DFT results

Experimentally, ZrO2 (tetragonal, P42/nmc) has a mean surface energy of 0.9 J/m² (nanostructure, surface enthalpy, nanocrystalline samples, area from XRD crystallite size, oxide melt solution calorimetry). When the (100) ZrO$_{2}$ surface (#137) (7.2 Å film) is calculated with PBE, the surface energy is 0.88 J/m².
When the (100) surface of BaZnPF (P4/nmm) (4.2 Å film) is calculated with r2SCAN (remark: doubtful: it includes the strain energy of another functional's geometry), the surface energy is 0.68 J/m².
We ran PBEsol on the (010) surface of PbBi (P21/m) (9.0 Å film) and found that its surface energy is 0.39 J/m².
We ran PBE on the (001) Ti$_{3}$CN$_{2}$ surface (#139) (12.7 Å film) (remark: doubtful: it includes the strain energy of another functional's geometry) and found that its surface energy is 1.07 J/m².
We ran r2SCAN on the (111) CoAl$_{3}$ surface (#221) (13.0 Å film) (remark: doubtful: it includes the strain energy of another functional's geometry) and found that its surface energy is 0.94 J/m².
We ran PET-OMat-S (machine-learned potential) on the (010) surface of FeCo2Pt (C2/m) (6.4 Å film) and found that its surface energy is 2.24 J/m².
We ran PBEsol on the (110) LiFe$_{2}$ZnAs$_{2}$ surface (#51) (5.8 Å film) (remark: doubtful) and found that its surface energy is 1.43 J/m².
In the lab, CdO (Fm-3m) shows a mean surface energy of 0.5 J/m² (rough surface enthalpy from heat of dissolution of powder, heat of solution calorimetry). We ran LDA on a (001) slab of monteponite (CdO) (20.9 Å film) and found that its surface energy is 0.82 J/m².
We ran PET-OMat-S (machine-learned potential) on the (0001) D019 Fe$_{3}$Ga surface (8.2 Å film) and found that its surface energy is 1.79 J/m².
When the (11$\bar{2}$0) δ-AuSn surface (6.5 Å film) is calculated with PET-MAD-S 1.6 (machine-learned potential), the surface energy is 0.73 J/m².
In experiments on Ta (Im-3m), the mean surface energy is 2.5 J/m² (solid-vapor, at the melting point). When the (110) surface of Ta (Im-3m) (16.3 Å film) is calculated with PBEsol, the surface energy is 2.61 J/m².
When the (100) WCu surface (#129) (9.5 Å film) is calculated with PBEsol, the surface energy is 2.72 J/m².
We ran PBE on the (111) Mn surface (#225) (6.1 Å film) (remark: doubtful) and found that its surface energy is 2.72 J/m².
When a (110) slab of galena (PbS) (6.4 Å film) is calculated with CHGNet 0.3.0 (machine-learned potential), the surface energy is 0.23 J/m².
When the (001) α-MoSi$_{2}$ surface (15.6 Å film) is calculated with r2SCAN (remark: doubtful: it includes the strain energy of another functional's geometry), the surface energy is 2.44 J/m².
When the (11$\bar{2}$0) HfTaN$_{2}$ surface (#187) (4.5 Å film) is calculated with PET-MAD-S 1.6 (machine-learned potential), the surface energy is 2.82 J/m².